DFT results

Q: What does r2SCAN give for CdAl<sub>2</sub>O<sub>4</sub> (space group P-42m) (lattice fixed to that of CdGa<sub>2</sub>O<sub>4</sub>)?
A: The mean distance to the nearest neighbour is 1.864 Å and the mean distance from the Al site to its 4 nearest neighbours is 1.800 Å.

Task: estimate the r2SCAN result for Ba4S3Se (space group Pm-3m) (on the lattice of Sr4S3Se).
Answer: mean distance to the nearest neighbour 3.052 Å and mean distance from the Ba site to its 6 nearest neighbours 3.052 Å

Q: What does HSE06 give for CdCN2 (space group R-3m) (+1.5% shear strain between [0001] and [11-20])?
A: The mean distance to the nearest neighbour is 1.515 Å, the shortest distance from C to its first shell of neighbours is 1.226 Å and the longest distance from C to its first shell of neighbours is 1.226 Å.

Q: What does HSE06 give for MgIn<sub>2</sub>SnAs<sub>4</sub> (space group I-42m) (+1.5% equibiaxial strain in (001), other strain components zero)?
A: The mean distance to the nearest neighbour is 2.648 Å, the shortest distance from Mg to its first shell of neighbours is 2.654 Å and the longest distance from Mg to its first shell of neighbours is 2.654 Å.